* hydrogenated amorphous silicon carbide (SiC:H) with 42% H (modelled as Si40C44H60), one CO molecule: r²SCAN+rVV10 (remark: not checked against measurements; the glass is a bond-switching model; for the intact gas, which may also react with the glass) E_sol (most stable site, vs. free gas, < 0 if bound, median of 5 cells) -0.09 eV, ZPE-corrected solution energy at the most stable site (relative to the free gas, negative if bound, median of 5 cells) -0.05 eV
* amorphous organosilicate dielectric (SiCOH) averaging 0.67 methyl groups per silicon atom (simulated as Si27C18O45H54), one CO2 molecule: r²SCAN+rVV10 (remark: not checked against measurements; the glass is a bond-switching model) E_sol (most stable site, vs. free gas, < 0 if bound, median of 5 cells) -0.40 eV, ZPE-corrected solution energy at the most stable site (relative to the free gas, negative if bound, median of 5 cells) -0.38 eV
* vitreous TiO2, one H2 molecule: r²SCAN on r²SCAN+rVV10 geometries (remark: not checked against measurements; a learned potential made the glass) E_sol (most stable site, vs. free gas, < 0 if bound, median of 5 cells) 0.24 eV
* a-SiO2 after densification, one He atom: r²SCAN on r²SCAN+rVV10 geometries (remark: not checked against measurements; the glass is a bond-switching model) E_sol (most stable site, vs. free gas, < 0 if bound, median of 5 cells) 0.02 eV
* non-crystalline sp² BN, one Kr atom: rev-vdW-DF2 on r²SCAN+rVV10 geometries (remark: not checked against measurements; the glass is a bond-switching model) E_sol (most stable site, vs. free gas, < 0 if bound, median of 5 cells) -0.24 eV
* vitreous Si4O5N2, one NO molecule: PBE0-D3(BJ) on r²SCAN+rVV10 geometries (remark: not checked against measurements; a learned potential made the glass; the search can miss sites where the gas takes an electron or reacts; in some cells a structure isn't fully relaxed) E_sol (most stable site, vs. free gas, < 0 if bound, median of 5 cells) -0.21 eV
* OSG network (SiCOH) of composition Si30C10O55H30 with a third as many CH3 groups as silicon atoms, one Ne atom: r²SCAN+rVV10 (remark: not checked against measurements; the glass is a bond-switching model) E_sol (most stable site, vs. free gas, < 0 if bound, median of 5 cells) -0.14 eV, ZPE-corrected solution energy at the most stable site (relative to the free gas, negative if bound, median of 5 cells) -0.13 eV
* hydrogenated amorphous silicon carbonitride (SiCN:H) with 39% H (modelled as Si36N22C28H54), one NH3 molecule: rev-vdW-DF2 on r²SCAN+rVV10 geometries (remark: not checked against measurements; the glass is a bond-switching model) E_sol (most stable site, vs. free gas, < 0 if bound, median of 5 cells) -0.53 eV
* borophosphosilicate glass (BPSG) with 3 B and 2 P atoms per 14 Si atoms (Si28B6P4O75 cell), one Cl2 molecule: r²SCAN on r²SCAN+rVV10 geometries (remark: not checked against measurements; the glass is a bond-switching model) E_sol (most stable site, vs. free gas, < 0 if bound, median of 5 cells) -0.02 eV
* methyl-terminated OSG (SiCOH) with Me/Si = 1.0 (Si22C22O33H66 cell), one N2 molecule: r²SCAN+rVV10 (remark: not checked against measurements; the glass is a bond-switching model) E_sol (most stable site, vs. free gas, < 0 if bound, median of 5 cells) -0.21 eV, ZPE-corrected solution energy at the most stable site (relative to the free gas, negative if bound, median of 5 cells) -0.18 eV
* a-SiCN:H (21 at.% H, Si46N32C26H28), one CO2 molecule: PBE0-D3(BJ) on r²SCAN+rVV10 geometries (remark: not checked against measurements; the glass is a bond-switching model; for the intact gas, which may also react with the glass; in some cells counted from a lower form of the glass) E_sol (most stable site, vs. free gas, < 0 if bound, median of 5 cells) -0.41 eV
* amorphous SiO2 with one OH group to six Si (modelled as Si36O75H6), one NH3 molecule: r²SCAN on r²SCAN+rVV10 geometries (remark: not checked against measurements; the glass is a bond-switching model) E_sol (most stable site, vs. free gas, < 0 if bound, median of 5 cells) -0.64 eV